{"formula": "monoclinic selenium (Se)", "sg": "C2/m", "xc": "vdW-DF2", "mean density of states in a window of roughly ±0.2 eV centred on EF [states/eV per atom]": 0.711, "⟨vF⟩ [10⁵ m/s]": 5.246}
{"formula": "rhombohedral Ca2Pd3Si", "sg": "R-3m", "xc": "r²SCAN", "mean density of states in a window of roughly ±0.2 eV centred on EF [states/eV per atom]": 0.275, "unscreened plasma energy averaged over polarisation directions [eV]": 4.027, "ħω_p,ab [eV]": 3.306, "c-axis Drude plasma frequency [eV]": 5.176, "directionally averaged resistivity–mean free path product [10⁻¹⁶ Ω m²]": 22.71, "basal-plane resistivity scaling figure of merit (ρ0λ) [10⁻¹⁶ Ω m²]": 30.85}
{"formula": "tetragonal Co2Ni4In2BC", "sg": "I4/mmm", "case": "keeping the Ir2Ni4In2BC lattice", "xc": "optB88-vdW", "mean density of states in a window of roughly ±0.2 eV centred on EF [states/eV per atom]": 0.639, "spin polarisation of the electronic states near the Fermi level [%]": -13.96, "largest single-site spin moment (m_max) [Bohr magnetons]": 0.780}
{"formula": "hexagonal Hf3ZnAl3Si2", "sg": "P-62m", "xc": "PBEsol+SOC", "mean density of states in a window of roughly ±0.2 eV centred on EF [states/eV per atom]": 0.523}
{"formula": "tetragonal Ti2NbNi", "sg": "P4/mmm", "xc": "vdW-DF-cx", "mean density of states in a window of roughly ±0.2 eV centred on EF [states/eV per atom]": 1.046, "⟨vF⟩ [10⁵ m/s]": 3.138}
{"formula": "tetragonal SrCa2Si", "sg": "P4/mmm", "xc": "HSE", "remark": "doubtful", "mean density of states in a window of roughly ±0.2 eV centred on EF [states/eV per atom]": 0.685}
{"formula": "Hf4ON", "sg": "Cmmm", "case": "on the lattice of Hf4CN", "xc": "HISS+SOC", "mean density of states in a window of roughly ±0.2 eV centred on EF [states/eV per atom]": 0.310}
{"formula": "tetragonal ZrHfMo", "sg": "I4mm", "case": "keeping the ZrNbMo lattice", "xc": "DFT-LDA", "mean density of states in a window of roughly ±0.2 eV centred on EF [states/eV per atom]": 1.479, "⟨vF⟩ [10⁵ m/s]": 3.168}
{"formula": "rhombohedral As3Se2", "sg": "R-3m", "xc": "HSE", "remark": "doubtful: it relaxed to a cell whose proportions differ from the given one's by over 8%", "mean density of states in a window of roughly ±0.2 eV centred on EF [states/eV per atom]": 0.352}
{"formula": "hexagonal Nb4SnC2P", "sg": "P-6m2", "case": "keeping the Nb4GaC2P lattice", "xc": "r²SCAN", "mean density of states in a window of roughly ±0.2 eV centred on EF [states/eV per atom]": 0.395}
{"formula": "Ti2CoGa", "sg": "F-43m", "xc": "TASK", "remark": "doubtful", "mean density of states in a window of roughly ±0.2 eV centred on EF [states/eV per atom]": 0.577, "⟨vF⟩ [10⁵ m/s]": 2.127, "spin polarisation of the electronic states near the Fermi level [%]": 91.52, "largest single-site spin moment (m_max) [Bohr magnetons]": 1.473}
{"formula": "tetragonal rhodium metal (Rh)", "sg": "I4/mmm", "xc": "HISS", "mean density of states in a window of roughly ±0.2 eV centred on EF [states/eV per atom]": 0.712, "⟨vF⟩ [10⁵ m/s]": 10.29}
{"formula": "HfFeGa5", "sg": "P4/mmm", "case": "-3.6% uniaxial strain along [100]", "xc": "LAK", "mean density of states in a window of roughly ±0.2 eV centred on EF [states/eV per atom]": 0.296}
{"formula": "tetragonal Nb2Mn", "sg": "I4/mmm", "xc": "r²SCAN", "mean density of states in a window of roughly ±0.2 eV centred on EF [states/eV per atom]": 0.479, "⟨vF⟩ [10⁵ m/s]": 5.914}
{"formula": "B19 WIr", "sg": "Pmma", "case": "-2.25% biaxial strain in the (010) plane", "xc": "vdW-DF2", "mean density of states in a window of roughly ±0.2 eV centred on EF [states/eV per atom]": 0.676, "⟨vF⟩ [10⁵ m/s]": 5.358, "strain energy [meV atom⁻¹]": 32.11, "mean in-plane normal stress in the tension-positive convention [GPa]": -14.43}
{"formula": "orthorhombic RuAl7", "sg": "Pmmm", "xc": "HSE12s", "mean density of states in a window of roughly ±0.2 eV centred on EF [states/eV per atom]": 0.344}
{"formula": "tetragonal Sc2RhNi", "sg": "P4/mmm", "xc": "optB86b-vdW", "mean density of states in a window of roughly ±0.2 eV centred on EF [states/eV per atom]": 0.511, "⟨vF⟩ [10⁵ m/s]": 4.892}
{"formula": "orthorhombic WCuAl", "sg": "Imma", "xc": "r²SCAN", "mean density of states in a window of roughly ±0.2 eV centred on EF [states/eV per atom]": 0.287, "unscreened plasma energy averaged over polarisation directions [eV]": 3.269, "directionally averaged resistivity–mean free path product [10⁻¹⁶ Ω m²]": 23.20}
{"formula": "tetragonal TiNi6Cd", "sg": "P4/mmm", "xc": "N12", "mean density of states in a window of roughly ±0.2 eV centred on EF [states/eV per atom]": 1.117, "spin polarisation of the electronic states near the Fermi level [%]": -26.83, "largest single-site spin moment (m_max) [Bohr magnetons]": 0.145}
{"formula": "trigonal TiMoSi2C4", "sg": "P3m1", "xc": "r²SCAN", "mean density of states in a window of roughly ±0.2 eV centred on EF [states/eV per atom]": 0.224}
{"formula": "tetragonal YPt3P", "sg": "I4mm", "xc": "r²SCAN", "mean density of states in a window of roughly ±0.2 eV centred on EF [states/eV per atom]": 0.358, "unscreened plasma energy averaged over polarisation directions [eV]": 3.954, "ħω_p,ab [eV]": 3.965, "c-axis Drude plasma frequency [eV]": 3.934, "directionally averaged resistivity–mean free path product [10⁻¹⁶ Ω m²]": 17.63, "basal-plane resistivity scaling figure of merit (ρ0λ) [10⁻¹⁶ Ω m²]": 16.43}
{"formula": "orthorhombic LaIr", "sg": "Cmcm", "xc": "mBEEF", "mean density of states in a window of roughly ±0.2 eV centred on EF [states/eV per atom]": 0.292, "⟨vF⟩ [10⁵ m/s]": 2.664}
{"formula": "Cr3Si-type Mo3Sn", "case": "(001) plane strained biaxially by -3%, remaining dimensions unchanged", "xc": "r²SCAN+D3(BJ)", "mean density of states in a window of roughly ±0.2 eV centred on EF [states/eV per atom]": 0.530, "strain energy [meV atom⁻¹]": 58.15, "mean in-plane normal stress in the tension-positive convention [GPa]": -20.57}
{"formula": "TiTa2Mn3", "sg": "P4/mmm", "xc": "GGA-PBEsol", "mean density of states in a window of roughly ±0.2 eV centred on EF [states/eV per atom]": 0.705, "spin polarisation of the electronic states near the Fermi level [%]": -11.45, "shear modulus (VRH average) [GPa]": 98.39, "Hill-averaged Young's modulus [GPa]": 258.9, "elastic stiffness coefficient c11 [GPa]": 443.1, "elastic stiffness coefficient c12 [GPa]": 137.5}